Simulation summary

Q: What does r²SCAN+rVV10 give for MoCl5 adsorbed on a full inhibitor layer of p-toluidine (bound by toluidine → C7H8N* + ½ H2; 2.0 per nm²), less one molecule per cell, on bare Mo(110) (1.54 nm² cell)?
A: The shortest adsorbate–surface Cl–Mo distance (Cl of the adsorbate, Mo of the surface) is 2.50 Å, the minimum distance between molybdenum atoms of the molecule and surface molybdenum atoms is 2.58 Å, the precursor Mo height above the top non-hydrogen atom of the undisturbed layer is 0.1 Å and the q_Bader of the adsorbed molecule is -1.91 e.